First-principles data

An O atom (in C6H14O3V; bonded to V; accepting an H bond from O) of the adsorbed product of the step O-H* + VO(OiPr)3 → O-VO(OiPr)2* + iPrOH on hydroxylated α-Al2O3(0001), with 15.3 bridging OH per nm² (coverage 0.73 per nm²) was studied in r2SCAN ΔSCF on r2SCAN+rVV10 geometries (remark: its lab check passed, but had no case like this; the product may have lower forms), where its O 1s BE shift from the substrate line (initial-state part only) equals 2.00 eV.
Within r2SCAN ΔSCF on r2SCAN+rVV10 geometries, an O atom (in C3H7AlO; bonded to C and Al) of the adsorbed product of the step O-H* + O-AlMe(OiPr)* → (O)2Al(OiPr)* + CH4 (earlier: AlMe2(OiPr) monomer binds at O-H and loses Me as CH4) on (0001)-oriented hexagonal La2O3 with a hydroxylated surface carrying 10.0 OH sites per nm² (coverage 0.83 per nm²) (remark: its lab check passed, but had no case like this; one of several forms of this termination; the surface is metastable, as it has a lower form; the substrate's O line converged slowly; the product may have lower forms) is found to have an O 1s BE shift from the substrate line (initial-state part only) of 1.23 eV.